Simulation summary

compound	symmetry	case	functional	remark	result
GaAlN₂	P4/mmm, No. 123	(1 1 0) surface plane, 8.3 Å thick	HSE06@PBE	-	IP 5.1 eV
MoCrAl	I4mm, No. 107	(1 1 0) surface plane, 8.8 Å thick	DFT-r2SCAN	doubtful	E_vac − EF 4.9 eV